According to GGA-PBEsol, 1.4 µm of AlSb, doped to 3e16 cm⁻³ has a formation energy with respect to the binary compounds of 0.0 meV per atom.
According to GGA-PBEsol, a 0.6 µm AlAs film with a doping density of 1 × 10^15 cm^-3 has a formation energy with respect to the binary compounds of 0.0 meV per atom.
At the GGA-PBEsol level, a 1.7 µm Ga2AsP film with a doping density of 1 × 10^15 cm^-3 shows a formation energy with respect to the binary compounds of 8.4 meV per atom.
At the GGA-PBEsol level, a 7 µm wurtzite AlGaN2 layer with a doping concentration of 1×10¹⁶ cm⁻³ shows a formation energy with respect to the binary compounds of 7.9 meV per atom.
At the GGA-PBEsol level, Ga3InAs4 at −1% strain shows a formation energy with respect to the binary compounds of 17.3 meV per atom.
At the GGA-PBEsol level, a zb-BN layer (thickness d = 10 µm, doping N = 8 × 10¹⁵ cm⁻³) shows a formation energy with respect to the binary compounds of 0.0 meV per atom.
At the GGA-PBEsol level, 3.3 µm of 4H-AlN, doped to 7e15 cm⁻³ shows a formation energy with respect to the binary compounds of 12.0 meV per atom.
According to GGA-PBEsol, 20 µm of 4H-BN, doped to 4e15 cm⁻³ has a formation energy with respect to the binary compounds of 6.9 meV per atom.
At the GGA-PBEsol level, GaInAs2 deformed to −2% strain shows a formation energy with respect to the binary compounds of 20.0 meV per atom.
At the GGA-PBEsol level, doped AlGaAs2 (5e16 cm⁻³, 0.5 µm thick) shows a formation energy with respect to the binary compounds of 4.4 meV per atom.
At the GGA-PBEsol level, a 10-µm-thick layer of hexagonal (2H) carbon with a dopant density of 5 × 10^16 cm^-3 shows a formation energy with respect to the binary compounds of 22.8 meV per atom.
According to GGA-PBEsol, 0.5 µm of AlInAs2, doped to 1e15 cm⁻³ has a formation energy with respect to the binary compounds of 10.8 meV per atom.
According to GGA-PBEsol, a 20-micrometre-thick layer of 4H Al3GaN4 containing 4 × 10¹⁵ dopant atoms per cubic centimetre has a formation energy with respect to the binary compounds of 12.8 meV per atom.
At the GGA-PBEsol level, 2H-SiC (thickness 20 µm, doping 2e15 cm⁻³) shows a formation energy with respect to the binary compounds of 0.6 meV per atom.
According to GGA-PBEsol, InAs deformed to +1.3% strain has a formation energy with respect to the binary compounds of 0.0 meV per atom.
According to GGA-PBEsol, a 0.5 µm In4AsP3 film with a doping density of 1 × 10^15 cm^-3 has a formation energy with respect to the binary compounds of 4.5 meV per atom.
At the GGA-PBEsol level, In2PSb deformed to −2% strain shows a formation energy with respect to the binary compounds of 49.7 meV per atom.
At the GGA-PBEsol level, a 10 µm wurtzite Ga3InN4 layer with a doping concentration of 2×10¹⁶ cm⁻³ shows a formation energy with respect to the binary compounds of 42.6 meV per atom.